Zr3O, (10-10) film, about 8 Å thick, with N for the outermost O / r2SCAN meta-GGA / work function 3.01 eV
In6Al2PtO8 (Fm-3m) / DFT (PBEsol) / bulk modulus 142 GPa